crystal; space group; system; method; remark; principal ¹⁸³W hyperfine coupling constant (smallest in magnitude) [MHz]; ¹⁸³W A-tensor principal component with the second-largest absolute value [MHz]; largest-magnitude ¹⁸³W HFC principal component [MHz]
diamond-cubic Ge; Fd-3m; W on Ge's site, at the measured lattice, charge -1, spin 1/2, about D2d symmetry, nucleus: W with 4 Ge at 2.44 to 2.45 Å, part of the defect and with the most spin; HSE06; "transition-metal guests' couplings missed their lab check; much of the isotropic part may be the PAW potential's error; the PAW potential made test molecules' isotropic parts too large; the orbital term is left out, and may be large; the isotropic part lacks core polarization; in a test radical the isotropic part was over 25% off the all-electron value"; -3.24; -58.4; -58.4
ordered Hf₀.₅Zr₀.₅O₂; Pc; complex formed by an Al-for-Zr substitution and a W-for-Hf substitution, polar orthorhombic phase, Hf and Zr in alternate (001) planes, charge -3, spin 1, about C1 symmetry, nucleus: W with 6 O at 2.09 to 2.26 Å and 1 Zr at 2.77 Å, part of the defect and with the most spin; HSE06; "transition-metal guests' couplings missed their lab check; much of the isotropic part may be the PAW potential's error; the PAW potential made test molecules' isotropic parts too large; the orbital term is left out, and may be large; the isotropic part lacks core polarization; in a test radical the isotropic part was over 25% off the all-electron value"; -161; -176; -185
baddeleyite-type HfO₂; -; complex formed by a La-for-Hf substitution and a W-for-Hf substitution, charge -1, spin 1, about C1 symmetry, nucleus: W with 7 O at 1.97 to 2.21 Å, part of the defect and with the most spin; HSE06; "transition-metal guests' couplings missed their lab check; much of the isotropic part may be the PAW potential's error; the PAW potential made test molecules' isotropic parts too large; the orbital term is left out, and may be large; the isotropic part lacks core polarization; in a test radical the isotropic part was over 25% off the all-electron value"; -159; -178; -198
monoclinic InGaZnO₄; P2/m; complex formed by a W-for-In substitution and an In-site vacancy, Ga and Zn ordered in rows, charge -1, spin 1/2, on the In site with 6 O at a mean 2.19 Å and the In site with 6 O at a mean 2.19 Å, about C1 symmetry, nucleus: W with 6 O at 1.81 to 2.16 Å, part of the defect and with the most spin; HSE06; "transition-metal guests' couplings missed their lab check; sensitive to the k-mesh; much of the isotropic part may be the PAW potential's error; the PAW potential made test molecules' isotropic parts too large; the orbital term is left out, and may be large; the isotropic part lacks core polarization; in a test radical the isotropic part was over 25% off the all-electron value"; -97.0; -100; -203